4H-SiC (P63mc), Sn on C's site, on the 2b site with 4 Si neighbours at a mean 1.88 Å / DD-RSH-CAM / lowest stable charge 0.00 e
RbAu<sub>3</sub>Ga<sub>2</sub> (Pnma), r2SCAN-relaxed structure, b < c < a / r²SCAN with spin–orbit coupling + Boltzmann transport with a constant mean free path (remark: the same calculation in r2SCAN missed its lab check; so anisotropic that a polycrystal's value can lie far from the mean) / apparent carrier density from the size of the mean Hall coefficient at 295 K 0.920 ×10²² cm⁻³ / Hall mobility at 295 K per nm of mean free path 2.08 cm²/(V s)